Relaxed structures from a DFT study of these cases:
- a C dangling bond (backed by three Si) with Sb in place of the C near the interface of SiO2 on the polar faces of 4H-SiC
- a C dangling bond (backed by three Si) near the interface of SiO2 on the polar faces of 4H-SiC

They can include metastable forms and reference structures, such as a clean host or a free molecule. Learned potentials proposed many of the starting structures, and made any amorphous part.

A periodic cell (C90H7O63SbSi120, charge +4), relaxed in r2SCAN:
281
Lattice="11.0972 0 0 -0.4268 11.089 0 -0.8096 0.6209 25.9901" pbc="T T T"
C 4.052 4.657 0.477
C 4.941 1.664 0.629
C 3.177 7.641 0.564
C 10.865 0.138 0.747
C 7.954 1.055 0.725
C 1.879 2.42 0.735
C 0.963 5.295 0.666
C 6.15 6.877 0.674
C 8.284 9.024 0.687
C 2.366 10.657 0.725
C 9.985 3.066 0.763
C 7 3.888 0.766
C 9.102 5.999 0.777
C 5.303 9.836 0.762
Si 2.753 5.87 1.141
Si 3.627 2.926 1.212
Si 5.72 5.142 1.276
Si 7.827 7.317 1.349
Si 4.892 8.109 1.317
Si 2.031 8.949 1.324
Si 7.015 10.358 1.269
Si 1.475 0.709 1.377
Si 6.576 2.19 1.35
Si 0.573 3.573 1.377
Si 8.68 4.287 1.399
Si 4.063 11.103 1.355
Si 9.609 1.401 1.498
Si 10.754 6.466 1.463
Si 9.878 9.623 1.454
C 3.61 2.917 3.146
C 2.734 5.862 3.093
C 1.464 0.692 3.249
C 6.585 2.164 3.234
C 0.602 3.626 3.247
C 5.715 5.127 3.179
C 7.864 7.329 3.223
C 4.866 8.088 3.196
C 1.889 8.831 3.189
C 7.029 10.325 3.182
C 4.033 11.056 3.23
C 9.593 1.403 3.327
C 8.716 4.362 3.262
C -0.246 6.585 3.28
C 9.997 9.534 3.273
Si 5.297 3.403 3.836
Si 2.331 4.142 3.806
Si 4.436 6.354 3.808
Si 1.489 7.088 3.819
Si 6.579 8.583 3.831
Si 6.162 0.447 3.864
Si 3.183 1.202 3.852
Si 0.202 1.913 3.921
Si 8.28 2.644 3.899
Si 10.422 4.841 3.897
Si 7.418 5.603 3.853
Si 9.557 7.811 3.893
Si 3.609 9.33 3.854
Si 0.623 10.057 3.877
Si 8.703 10.78 3.914
C 5.303 3.392 5.737
C 2.332 4.138 5.721
C 7.431 5.607 5.742
C 4.443 6.355 5.713
C 1.482 7.089 5.719
C 6.581 8.576 5.727
C 3.597 9.316 5.744
C 6.163 0.426 5.752
C 3.177 1.186 5.752
C 0.193 1.91 5.792
C 8.288 2.641 5.774
C 10.432 4.861 5.768
C 9.575 7.82 5.765
C 0.616 10.043 5.763
C 8.716 10.768 5.783
Si 1.478 0.682 6.402
Si 9.572 1.411 6.394
Si 6.575 2.148 6.38
Si 3.604 2.905 6.382
Si 0.632 3.641 6.382
Si 8.715 4.372 6.374
Si 5.718 5.121 6.356
Si 2.753 5.857 6.37
Si -0.222 6.591 6.366
Si 7.854 7.337 6.362
Si 4.875 8.076 6.363
Si 1.901 8.808 6.381
Si 10.007 9.543 6.399
Si 7.005 10.287 6.399
Si 4.029 11.037 6.387
C 5.718 5.123 8.241
C -0.217 6.593 8.243
C 7.855 7.343 8.236
C 1.473 0.68 8.292
C 9.57 1.402 8.268
C 6.573 2.135 8.262
C 3.605 2.896 8.283
C 0.637 3.639 8.265
C 8.722 4.368 8.252
C 2.751 5.854 8.271
C 4.879 8.074 8.259
C 1.901 8.806 8.272
C 10.007 9.547 8.281
C 7.008 10.289 8.288
C 4.028 11.03 8.284
Si 6.983 3.865 8.841
Si 9.159 6.125 8.829
Si 7.869 0.923 8.927
Si 4.877 1.657 8.945
Si 1.907 2.407 8.933
Si 10.032 3.117 8.864
Si 4.027 4.616 8.921
Si 1.052 5.356 8.917
Si 6.158 6.839 8.89
Si 3.186 7.573 8.918
Si 0.197 8.309 8.905
Si 8.294 9.053 8.909
Si 5.304 9.789 8.926
Si 2.329 10.528 8.919
Si -0.665 11.274 8.918
C 10.049 3.098 10.736
C 6.974 3.855 10.693
C 9.157 6.13 10.678
C 7.873 0.929 10.835
C 1.902 2.418 10.837
C 4.031 4.618 10.827
C 1.048 5.351 10.826
C 6.16 6.838 10.785
C 3.188 7.575 10.824
C 0.188 8.302 10.794
C 8.291 9.052 10.801
C 5.304 9.79 10.828
C 2.322 10.53 10.806
C -0.674 11.284 10.808
C 4.873 1.657 10.873
Si 8.704 4.382 11.116
Si 1.463 0.688 11.431
Si 5.756 5.108 11.405
Si -0.267 6.572 11.419
Si 7.868 7.314 11.405
Si 1.886 8.81 11.44
Si 10.002 9.554 11.419
Si 9.575 1.433 11.489
Si 6.595 2.174 11.475
Si 3.593 2.914 11.525
Si 0.597 3.636 11.488
Si 2.755 5.857 11.478
Si 4.891 8.072 11.484
Si 7.01 10.289 11.462
Si 4.011 11.007 11.499
C 8.764 4.31 12.84
C 1.481 0.675 13.279
C 5.827 5.072 13.277
C -0.282 6.53 13.314
C 7.908 7.259 13.291
C 1.879 8.793 13.306
C 10.019 9.553 13.281
C 7.025 10.272 13.34
C 6.622 2.17 13.4
C 0.572 3.623 13.424
C 2.789 5.858 13.377
C 4.925 8.05 13.415
C 4.019 10.973 13.409
C 9.588 1.443 13.454
C 3.587 2.92 13.476
Si 7.631 5.442 13.832
Si 8.349 2.877 13.924
Si 10.197 4.798 13.889
Si 1.417 7.077 13.935
Si 9.594 7.817 13.883
Si 0.615 10.049 13.921
Si 6.163 0.422 13.998
Si 3.163 1.149 13.997
Si 0.228 1.876 14.036
Si 5.347 3.414 14.001
Si 4.554 6.3 13.96
Si 6.659 8.527 13.998
Si 8.725 10.773 13.976
Si 2.244 4.201 14.083
Si 3.552 9.215 14.071
C 8.705 4.42 15.166
H 1.25 7.15 15.379
O 9.537 7.94 15.503
O 6.051 0.398 15.598
O 2.963 1.02 15.616
O 5.527 3.627 15.616
O 4.811 6.155 15.571
O 6.994 8.549 15.615
O 0.67 10.217 15.554
O 8.732 10.505 15.594
O 0.449 1.666 15.677
O 1.974 4.482 15.679
O 3.325 8.92 15.667
Si 8.487 8.996 16.181
Si 1.54 0.542 16.266
H 8.676 4.468 16.252
Si 5.19 4.909 16.564
Si 2.389 5.12 17.133
O 2.436 6.734 17.103
Si 3.088 8.224 17.146
Si 6.242 0.701 17.171
H 10.45 1.795 17.157
O 7.469 1.742 17.291
O 3.871 4.55 17.414
O 6.277 5.275 17.686
O 8.759 8.929 17.739
O 4.905 1.398 17.768
O 4.559 8.144 17.788
O 6.115 10.352 17.864
O 1.229 11.495 17.855
O 10.027 1.487 17.968
O 2.103 9.099 18.077
O 1.492 4.545 18.343
Si 8.611 2.114 18.379
O 8.723 3.736 18.503
O 8.954 6.436 18.695
Si 5.593 9.027 18.652
Si 8.397 7.935 18.966
Si 1.48 10.306 18.962
O 6.786 8.025 19.077
Si 4.568 2.175 19.157
O 2.998 2.542 19.242
Si 5.892 5.009 19.288
O 5.493 3.45 19.408
Si 8.711 5.031 19.482
Si 1.888 3.63 19.64
O 0.058 9.984 19.642
O 8.15 1.395 19.758
H 4.84 5.899 19.769
O 4.848 9.531 19.978
O 0.534 2.926 20.186
O 7.246 5.185 20.157
O 2.494 10.641 20.199
O 4.967 1.138 20.325
O 9.071 8.517 20.303
O 9.816 4.815 20.636
Si 4.051 10.734 20.675
Si -1 9.65 20.809
O 2.464 4.552 20.876
Si 8.672 1.115 21.252
Si -0.512 3.538 21.272
O 9.247 10.927 21.325
O 9.526 2.415 21.719
O 1.059 6.604 21.68
Si 1.658 5.158 22.139
O -0.189 8.992 22.071
O 7.362 0.887 22.205
O 4.514 10.622 22.235
O 0.407 4.154 22.491
Si 0.246 7.573 22.666
Si 5.615 11.51 23.027
O 10 6.783 23.198
O 2.523 5.439 23.489
O 5.229 1.565 23.8
O 1.285 7.821 23.93
O 8.786 4.45 24.042
O 4.235 3.739 24.247
O 4.019 8.309 24.24
O 2.65 1.658 24.334
O 9.721 2.087 24.305
O 5.064 6.048 24.278
O 6.735 8.261 24.279
O 2.323 10.145 24.29
O 8.722 10.421 24.337
O 6.153 10.681 24.317
O 0.006 11.381 24.302
Si 9.555 5.841 24.417
Si 3.692 5.189 24.567
Si 4.121 2.236 24.719
Si 2.498 8.593 24.673
Si 5.351 7.549 24.785
Si 7.306 9.707 24.805
Si 10.056 0.621 24.853
Si 1.518 11.404 24.853
Si 8.733 3.148 25.019
O 7.401 2.154 25.327
O -0.128 5.651 25.275
O 8.453 6.637 25.342
H 0.981 3.052 25.63
H 6.23 4.493 25.661
Sb -0.602 8.787 25.696
H 4.471 10.478 25.659

A periodic cell (C90H7O63SbSi120), relaxed in r2SCAN:
281
Lattice="11.0972 0 0 -0.4268 11.089 0 -0.8096 0.6209 25.9901" pbc="T T T"
C 4.071 4.646 0.499
C 4.948 1.655 0.647
C 3.26 7.614 0.607
C 7.951 1.069 0.749
C 6.194 6.874 0.694
C 8.206 9.083 0.703
C 10.831 0.202 0.772
C 1.895 2.375 0.759
C 9.993 3.095 0.791
C 7.022 3.898 0.788
C 1.004 5.235 0.75
C 9.139 6.03 0.833
C 5.284 9.842 0.798
C 2.354 10.622 0.756
Si 3.632 2.91 1.226
Si 2.773 5.856 1.169
Si 5.744 5.148 1.29
Si 4.922 8.091 1.331
Si 2.036 8.861 1.309
Si 6.996 10.36 1.288
Si 1.462 0.675 1.385
Si 6.59 2.196 1.36
Si 0.611 3.548 1.389
Si 8.708 4.317 1.421
Si 7.865 7.345 1.354
Si 9.889 9.606 1.362
Si 4.042 11.084 1.37
Si 9.617 1.419 1.505
Si -0.249 6.444 1.461
C 2.756 5.852 3.124
C 6.592 2.164 3.247
C 3.621 2.909 3.161
C 5.73 5.126 3.195
C 7.878 7.336 3.237
C 4.888 8.082 3.218
C 1.911 8.813 3.206
C 9.998 9.536 3.244
C 7.028 10.331 3.205
C 4.036 11.053 3.25
C 1.469 0.679 3.263
C 9.596 1.407 3.34
C 0.618 3.612 3.268
C 8.728 4.362 3.287
C -0.225 6.575 3.298
Si 5.308 3.401 3.846
Si 2.342 4.134 3.821
Si 4.452 6.353 3.826
Si 1.502 7.082 3.836
Si 6.595 8.586 3.844
Si 6.168 0.445 3.876
Si 3.185 1.191 3.861
Si 0.208 1.901 3.929
Si 8.291 2.642 3.91
Si 10.441 4.842 3.906
Si 7.436 5.609 3.862
Si 9.582 7.818 3.881
Si 3.614 9.318 3.861
Si 0.622 10.034 3.862
Si 8.723 10.768 3.901
C 5.312 3.391 5.749
C 2.342 4.133 5.736
C 4.455 6.352 5.731
C 1.494 7.082 5.738
C 6.591 8.575 5.743
C 6.169 0.427 5.766
C 3.183 1.182 5.764
C 0.2 1.903 5.802
C 8.294 2.638 5.786
C 10.443 4.854 5.78
C 7.441 5.606 5.753
C 9.586 7.817 5.766
C 3.608 9.312 5.758
C 0.623 10.034 5.764
C 8.725 10.763 5.782
Si 1.481 0.673 6.405
Si 9.578 1.402 6.397
Si 6.583 2.147 6.39
Si 3.612 2.901 6.392
Si 0.641 3.634 6.389
Si 8.725 4.369 6.384
Si 5.729 5.12 6.368
Si 2.762 5.853 6.382
Si -0.215 6.588 6.372
Si 7.867 7.337 6.369
Si 4.885 8.075 6.375
Si 1.908 8.805 6.387
Si 10.013 9.539 6.399
Si 7.015 10.287 6.404
Si 4.035 11.034 6.396
C 7.864 7.34 8.245
C 1.479 0.674 8.296
C 9.577 1.397 8.268
C 6.58 2.134 8.272
C 3.613 2.892 8.292
C 0.644 3.634 8.267
C 8.73 4.365 8.26
C 5.726 5.119 8.252
C 2.758 5.849 8.283
C -0.212 6.589 8.25
C 4.887 8.071 8.271
C 1.907 8.803 8.28
C 10.012 9.542 8.285
C 7.015 10.287 8.295
C 4.034 11.027 8.293
Si 9.163 6.121 8.837
Si 7.873 0.924 8.927
Si 4.881 1.658 8.949
Si 1.909 2.406 8.932
Si 10.039 3.112 8.862
Si 6.991 3.865 8.851
Si 4.033 4.615 8.926
Si 1.053 5.353 8.918
Si 6.165 6.838 8.898
Si 3.188 7.572 8.922
Si 0.198 8.307 8.908
Si 8.298 9.052 8.912
Si 5.309 9.79 8.93
Si 2.331 10.528 8.922
Si -0.664 11.271 8.917
C 10.049 3.098 10.723
C 6.983 3.852 10.702
C 9.162 6.123 10.687
C 7.877 0.926 10.838
C 1.907 2.412 10.839
C 4.037 4.613 10.834
C 1.051 5.347 10.829
C 6.166 6.833 10.796
C 3.192 7.571 10.83
C 0.193 8.299 10.8
C 8.296 9.048 10.807
C 5.309 9.787 10.835
C 2.326 10.527 10.811
C -0.669 11.277 10.81
C 4.879 1.654 10.878
Si 8.731 4.358 11.119
Si 1.471 0.678 11.421
Si 5.77 5.096 11.405
Si -0.258 6.564 11.411
Si 7.881 7.302 11.403
Si 1.896 8.802 11.43
Si 10.013 9.546 11.411
Si 9.586 1.428 11.468
Si 6.604 2.166 11.466
Si 3.599 2.904 11.511
Si 0.603 3.625 11.468
Si 2.763 5.847 11.467
Si 4.901 8.063 11.476
Si 7.021 10.281 11.454
Si 4.02 11 11.49
C 8.737 4.339 12.844
C 1.475 0.677 13.278
C 5.813 5.08 13.286
C -0.286 6.534 13.313
C 7.9 7.271 13.3
C 1.877 8.796 13.305
C 10.015 9.558 13.281
C 7.021 10.277 13.343
C 9.582 1.451 13.449
C 6.618 2.175 13.4
C 0.563 3.626 13.421
C 2.781 5.859 13.374
C 4.918 8.053 13.42
C 4.017 10.979 13.411
C 3.581 2.92 13.475
Si 7.635 5.438 13.818
Si 8.354 2.879 13.902
Si 10.194 4.793 13.87
Si 4.552 6.297 13.941
Si 1.419 7.073 13.912
Si 9.595 7.814 13.866
Si 0.617 10.044 13.899
Si 6.167 0.422 13.976
Si 3.162 1.146 13.976
Si 0.224 1.874 14.006
Si 5.346 3.411 13.979
Si 6.66 8.525 13.981
Si 3.555 9.214 14.046
Si 8.728 10.774 13.953
Si 2.244 4.194 14.054
C 8.718 4.407 15.169
H 1.257 7.15 15.359
O 9.538 7.942 15.498
O 0.668 10.209 15.545
O 6.056 0.406 15.591
O 2.955 1.023 15.609
O 5.508 3.62 15.612
O 4.785 6.159 15.572
O 6.985 8.557 15.615
O 8.731 10.51 15.587
O 0.429 1.659 15.667
O 1.985 4.473 15.67
O 3.328 8.931 15.664
Si 1.527 0.541 16.234
Si 8.483 8.998 16.155
H 8.698 4.447 16.256
Si 5.177 4.907 16.539
H 10.393 1.744 17.086
Si 2.387 5.118 17.111
O 2.432 6.734 17.109
Si 3.078 8.227 17.121
Si 6.216 0.719 17.152
O 7.44 1.757 17.318
O 3.869 4.556 17.422
O 4.875 1.428 17.737
O 6.264 5.271 17.674
O 8.746 8.927 17.724
O 4.54 8.151 17.795
O 1.21 11.49 17.834
O 10.01 1.503 17.942
O 6.073 10.379 17.878
O 2.089 9.092 18.067
O 1.483 4.557 18.33
Si 8.6 2.114 18.387
O 8.704 3.734 18.537
O 8.93 6.437 18.712
Si 5.571 9.041 18.651
Si 1.461 10.305 18.938
Si 8.384 7.948 18.957
Si 4.537 2.188 19.132
O 6.772 8.046 19.074
O 2.967 2.551 19.241
Si 5.864 5.016 19.267
O 5.459 3.461 19.411
Si 8.683 5.035 19.505
Si 1.862 3.651 19.637
O 0.046 9.979 19.635
H 4.817 5.914 19.743
O 8.161 1.384 19.766
O 4.827 9.53 19.986
O 0.5 2.955 20.174
O 7.207 5.195 20.155
O 2.477 10.652 20.171
O 4.953 1.138 20.28
O 9.061 8.524 20.294
O 9.775 4.817 20.669
Si 4.029 10.745 20.665
Si -0.996 9.638 20.823
O 2.443 4.565 20.871
Si 8.66 1.099 21.272
Si -0.532 3.544 21.295
O 9.247 10.92 21.32
O 9.514 2.406 21.723
O 1.034 6.597 21.697
O -0.179 8.978 22.063
O 7.328 0.867 22.185
Si 1.653 5.166 22.159
O 4.465 10.661 22.221
O 0.413 4.14 22.491
Si 0.262 7.58 22.726
Si 5.582 11.515 23.042
O 10.016 6.79 23.234
O 2.54 5.426 23.486
O 5.225 1.608 23.778
O 1.358 7.817 23.908
O 8.824 4.474 24.058
O 9.772 2.139 24.326
O 4.215 3.737 24.265
O 5.061 6.06 24.29
O 4.042 8.324 24.264
O 6.746 8.289 24.285
O 2.318 10.135 24.322
O 8.593 10.589 24.295
O 6.057 10.654 24.312
O -0.009 11.397 24.322
O 2.658 1.626 24.356
Si 9.579 5.872 24.487
Si 3.697 5.194 24.601
Si 4.115 2.231 24.747
Si 2.517 8.586 24.731
Si 5.374 7.563 24.815
Si 7.279 9.76 24.835
Si 10.039 0.651 24.89
Si 1.498 11.382 24.899
Si 8.766 3.177 25.052
O 7.434 2.163 25.334
O -0.103 5.677 25.312
O 8.427 6.614 25.375
H 0.99 3.014 25.655
H 6.259 4.508 25.684
H 4.457 10.477 25.695
Sb -0.65 8.843 25.845

A periodic cell (C90H7O63SbSi120, charge +2), relaxed in r2SCAN:
281
Lattice="11.0972 0 0 -0.4268 11.089 0 -0.8096 0.6209 25.9901" pbc="T T T"
C 4.058 4.656 0.488
C 4.944 1.663 0.638
C 3.203 7.635 0.581
C 7.956 1.06 0.733
C 1.885 2.409 0.746
C 0.977 5.276 0.694
C 6.164 6.877 0.683
C 8.265 9.042 0.691
C 2.366 10.649 0.739
C 10.857 0.158 0.756
C 9.99 3.075 0.776
C 7.007 3.891 0.774
C 9.114 6.006 0.798
C 5.301 9.839 0.776
Si 3.63 2.923 1.225
Si 2.759 5.869 1.161
Si 5.727 5.145 1.288
Si 4.902 8.106 1.33
Si 2.039 8.928 1.333
Si 7.012 10.361 1.283
Si 1.473 0.702 1.388
Si 6.581 2.193 1.359
Si 0.585 3.566 1.391
Si 8.687 4.295 1.413
Si 7.838 7.327 1.358
Si 9.883 9.622 1.438
Si 4.06 11.1 1.367
Si 9.612 1.407 1.508
Si 10.78 6.456 1.476
C 2.743 5.861 3.107
C 6.59 2.164 3.24
C 3.616 2.916 3.154
C 5.722 5.127 3.187
C 7.871 7.331 3.23
C 4.875 8.087 3.206
C 1.898 8.827 3.2
C 7.032 10.326 3.191
C 4.037 11.056 3.24
C 1.468 0.689 3.257
C 9.597 1.404 3.334
C 0.609 3.623 3.257
C 8.722 4.362 3.273
C -0.237 6.582 3.292
C 10.001 9.534 3.268
Si 5.303 3.403 3.849
Si 2.337 4.14 3.821
Si 4.443 6.354 3.824
Si 1.496 7.086 3.836
Si 6.586 8.584 3.846
Si 6.166 0.448 3.878
Si 3.186 1.2 3.865
Si 0.207 1.91 3.934
Si 8.285 2.644 3.912
Si 10.43 4.84 3.912
Si 7.425 5.605 3.866
Si 9.566 7.814 3.901
Si 3.615 9.328 3.868
Si 0.626 10.053 3.885
Si 8.711 10.778 3.921
C 5.309 3.392 5.744
C 2.338 4.138 5.728
C 7.436 5.608 5.749
C 4.449 6.355 5.722
C 1.488 7.088 5.73
C 6.586 8.577 5.735
C 6.168 0.428 5.76
C 3.182 1.186 5.759
C 0.197 1.909 5.798
C 8.292 2.641 5.78
C 10.437 4.859 5.776
C 9.58 7.82 5.77
C 3.603 9.316 5.753
C 0.62 10.042 5.768
C 8.721 10.767 5.786
Si 1.481 0.681 6.415
Si 9.577 1.409 6.405
Si 6.58 2.15 6.394
Si 3.609 2.906 6.396
Si 0.638 3.64 6.394
Si 8.721 4.372 6.389
Si 5.723 5.122 6.371
Si 2.757 5.857 6.385
Si -0.218 6.591 6.38
Si 7.859 7.337 6.376
Si 4.879 8.076 6.379
Si 1.904 8.808 6.395
Si 10.01 9.543 6.411
Si 7.01 10.288 6.412
Si 4.033 11.038 6.401
C 5.723 5.122 8.248
C -0.214 6.593 8.249
C 7.859 7.343 8.243
C 1.477 0.68 8.296
C 9.575 1.401 8.269
C 6.577 2.137 8.269
C 3.61 2.897 8.289
C 0.642 3.639 8.265
C 8.727 4.368 8.257
C 2.755 5.853 8.278
C 4.883 8.074 8.267
C 1.904 8.806 8.279
C 10.01 9.546 8.287
C 7.012 10.289 8.294
C 4.032 11.03 8.29
Si 9.161 6.124 8.841
Si 7.871 0.927 8.934
Si 1.909 2.41 8.939
Si 10.037 3.117 8.868
Si 6.988 3.868 8.853
Si 4.03 4.619 8.93
Si 1.052 5.357 8.924
Si 6.161 6.84 8.902
Si 3.187 7.574 8.927
Si 0.197 8.31 8.915
Si 8.296 9.055 8.919
Si 5.306 9.792 8.936
Si 2.33 10.531 8.928
Si -0.665 11.275 8.925
Si 4.879 1.661 8.954
C 10.049 3.101 10.726
C 6.981 3.855 10.7
C 9.16 6.127 10.685
C 7.876 0.929 10.838
C 1.905 2.417 10.839
C 4.035 4.617 10.832
C 1.05 5.35 10.829
C 6.164 6.837 10.794
C 3.191 7.575 10.829
C 0.192 8.302 10.8
C 8.295 9.051 10.807
C 5.308 9.79 10.834
C 2.324 10.53 10.81
C -0.67 11.281 10.811
C 4.877 1.657 10.876
Si 8.725 4.365 11.123
Si 1.47 0.683 11.429
Si 5.766 5.101 11.409
Si -0.26 6.569 11.418
Si 7.878 7.307 11.409
Si 1.894 8.806 11.438
Si 10.011 9.55 11.418
Si 9.583 1.432 11.479
Si 6.602 2.171 11.473
Si 3.598 2.909 11.519
Si 0.601 3.63 11.478
Si 2.761 5.852 11.475
Si 4.899 8.067 11.483
Si 7.018 10.285 11.461
Si 4.018 11.005 11.496
C 8.742 4.336 12.846
C 1.477 0.68 13.28
C 5.816 5.081 13.285
C -0.285 6.536 13.315
C 7.902 7.271 13.3
C 1.878 8.798 13.308
C 10.016 9.56 13.283
C 7.022 10.279 13.343
C 6.619 2.176 13.401
C 0.565 3.628 13.423
C 2.783 5.862 13.376
C 4.92 8.055 13.42
C 4.018 10.981 13.411
C 9.584 1.453 13.45
C 3.583 2.923 13.474
Si 7.634 5.441 13.824
Si 8.353 2.881 13.91
Si 10.195 4.797 13.877
Si 4.553 6.301 13.948
Si 1.419 7.077 13.921
Si 9.595 7.818 13.873
Si 0.617 10.048 13.907
Si 6.167 0.425 13.983
Si 3.164 1.15 13.982
Si 0.226 1.877 14.016
Si 5.346 3.414 13.986
Si 6.661 8.528 13.988
Si 8.728 10.778 13.96
Si 2.245 4.198 14.063
Si 3.556 9.217 14.054
C 8.715 4.413 15.171
H 1.256 7.151 15.367
O 9.539 7.947 15.501
O 0.672 10.215 15.55
O 6.052 0.406 15.593
O 2.961 1.028 15.611
O 5.512 3.623 15.614
O 4.793 6.16 15.574
O 6.989 8.56 15.617
O 8.733 10.516 15.589
O 0.435 1.664 15.672
O 1.987 4.476 15.674
O 3.329 8.931 15.665
Si 1.535 0.546 16.243
Si 8.486 9.004 16.162
H 8.694 4.455 16.257
Si 5.183 4.909 16.547
H 10.414 1.747 17.107
Si 2.393 5.121 17.117
O 2.436 6.736 17.11
Si 3.083 8.229 17.128
Si 6.228 0.716 17.156
O 7.453 1.757 17.305
O 3.874 4.557 17.425
O 6.272 5.272 17.677
O 8.755 8.939 17.729
O 4.892 1.421 17.756
O 4.546 8.155 17.798
O 1.222 11.499 17.84
O 6.092 10.376 17.876
O 10.02 1.501 17.956
O 2.094 9.096 18.072
O 1.491 4.554 18.336
Si 8.607 2.12 18.377
O 8.717 3.74 18.524
Si 5.584 9.04 18.648
O 8.947 6.445 18.703
Si 1.475 10.311 18.941
Si 8.392 7.95 18.953
Si 4.556 2.188 19.145
O 6.782 8.041 19.072
O 2.985 2.548 19.252
Si 5.876 5.02 19.272
O 5.475 3.464 19.421
Si 8.695 5.042 19.489
Si 1.877 3.645 19.634
O 0.058 9.993 19.642
O 8.156 1.401 19.762
H 4.829 5.915 19.752
O 4.851 9.534 19.99
O 0.519 2.949 20.183
O 7.225 5.2 20.153
O 2.491 10.649 20.18
O 4.965 1.144 20.306
O 9.067 8.529 20.294
O 9.791 4.826 20.655
Si 4.045 10.744 20.664
Si -0.999 9.654 20.807
O 2.453 4.564 20.875
Si 8.668 1.117 21.257
Si -0.525 3.55 21.279
O 9.248 10.932 21.325
O 9.522 2.419 21.727
O 1.048 6.611 21.689
Si 1.653 5.168 22.145
O -0.192 8.995 22.068
O 7.351 0.885 22.202
O 4.488 10.648 22.229
O 0.404 4.16 22.493
Si 0.248 7.586 22.687
Si 5.601 11.517 23.029
O 10.004 6.793 23.215
O 2.526 5.442 23.49
O 5.233 1.585 23.801
O 1.304 7.83 23.925
O 8.798 4.462 24.055
O 2.653 1.649 24.345
O 9.749 2.113 24.319
O 4.222 3.741 24.255
O 5.062 6.053 24.285
O 4.025 8.313 24.25
O 6.739 8.27 24.285
O 2.326 10.146 24.307
O 8.67 10.491 24.315
O 6.112 10.668 24.311
O 0.002 11.384 24.313
Si 9.565 5.855 24.441
Si 3.69 5.194 24.581
Si 4.119 2.237 24.732
Si 2.503 8.594 24.695
Si 5.357 7.555 24.799
Si 7.295 9.73 24.811
Si 10.051 0.634 24.865
Si 1.513 11.399 24.873
Si 8.749 3.16 25.035
O 7.42 2.154 25.331
O -0.118 5.663 25.29
O 8.452 6.636 25.358
H 0.985 3.044 25.641
H 6.24 4.498 25.67
H 4.47 10.478 25.674
Sb -0.62 8.809 25.769
